{"formula": "(101̄3) symmetric tilt grain boundary about the [12̄10] axis in hcp Os", "xc": "r²SCAN", "remark": "this method missed its lab check", "GBE [J/m2]": 0.932, "V_exc per unit area [angstrom]": 0.12}
{"formula": "P at the (112̄2)[11̄00] symmetric tilt boundary in hexagonal close-packed Ru", "case": "substituting for Ru, 1.06 solute atoms per nm²", "xc": "r2SCAN + Landauer transport", "remark": "this method missed its lab check on pure metals' clean boundaries; may not be converged", "additional specific resistance due to the solute [fΩ m²]": 0.086, "Sharvin-corrected specific resistance [fΩ m²]": 0.478, "average reflection probability R [%]": 44.5, "area-normalised Landauer conductance, G/A [×10¹⁵ S/m²]": 0.9321}
{"formula": "4H-SiC", "sg": "P63mc", "case": "C on Si's site next to Cl on C's site, 4H polytype, charge +1, on the C site with 4 Si at 1.88 to 1.90 Å and the Si site with 4 C at 1.88 to 1.89 Å", "xc": "r²SCAN", "C Bader charge (one atom, 4.3 Å from the defect center) [e]": -2.73}
{"formula": "the reaction Rh(CH2CHCHCH2)(Cp)* + O* → Rh(CH2CHCHCH2)* + cyclo[CH(O)CHCHCHCH]* on Rh(111)", "xc": "rev-vdW-DF2", "remark": "this method missed its lab check; a lower path, on which other bonds change too, may exist; only an estimate, as no saddle converged", "E_act vs. separately adsorbed reactants [eV]": 1.50}